Calculated properties

Task: estimate the DFT-PBE result for a v<sub>Sb</sub><sup>0</sup> center (next to 3 Ga and 1 In) in AlGaInSb<sub>3</sub> (space group P3m1, #156) (24-atom cell, from the pure elements) (remark: doubtful).
Answer: defect formation energy 2.19 eV

Task: estimate the DFT-PBEsol result for a v<sub>Ge</sub><sup>0</sup> center (site 3 of 5) in Sn<sub>2</sub>Ge<sub>5</sub>Si<sub>5</sub> (space group Pm, #6) (24-atom cell, from the pure elements) (remark: doubtful).
Answer: defect formation energy 2.31 eV